DFT results

formula; symmetry; case; method; remark; result
Co2P2Ti; P-3m1; -; DFT (PBEsol); without LO-TO splitting; highest Γ-point phonon frequency 437 cm⁻¹
Al3In5P8; C2/m; -; DFT (r2SCAN); -; mean atomic volume 19.4 Å³/atom
Ca2Sr5; C2/m; Ba-for-Ca substitution, 1 in 8; DFT (PBEsol); -; substitution energy 0.00 eV
Cr2Rh3Zn; P4/mmm; -; HSE12s; -; "density of states N(E) averaged over approximately E_F ± 0.2 eV 0.417 states/eV per atom; spin polarisation of the electronic states near the Fermi level 45.68 %; maximum local spin moment 3.336 μ_B"
In4AlN3P2; R3m; -; DFT (r2SCAN); -; mean atomic volume 18.1 Å³/atom
GaSbSn2; I-42d; In-for-Ga substitution, 1 in 8; hybrid DFT (HSE06); -; density of states N(E) averaged over approximately E_F ± 0.4 eV 0.046 states/eV per atom
Sc2Se2Te; Immm; (100) face, 3.9 Å film; DFT (r2SCAN); -; E_vac − E_CBM 4.21 eV
BiK2S4Y; P2/m; neutral Y antisite on the Bi site, 32-atom cell; DD-r²SCANH; -; "calculated largest E_g near the Fermi energy 3.815 eV; calculated gap between the highest occupied and lowest unoccupied levels 3.815 eV"
CaSiSr; F-43m; (110) face, 5.2 Å film; DFT (r2SCAN); -; calculated energy gap 0.53 eV
CoLa6Rh; R-3; -; SevenNet-0 (machine-learned potential); -; "elastic modulus C44 5.81 GPa; Poisson's ratio from the Hill-averaged bulk and shear moduli 0.424; polycrystalline longitudinal sound velocity 2.545 km/s; transverse elastic wave velocity in the polycrystal 0.925 km/s; Debye temperature derived from elastic moduli 98.07 K"
Ge4NiPd5Pt2Si4; I4mm; -; PET-OMat-S (machine-learned potential); -; "transverse elastic wave velocity in the polycrystal 2.057 km/s; Debye temperature derived from elastic moduli 279.5 K"
FeI4Rb2; P2_1; neutral Rb vacancy (7-fold site), 28-atom cell; hybrid DFT (HSE06); doubtful; calculated largest E_g near the Fermi energy 1.730 eV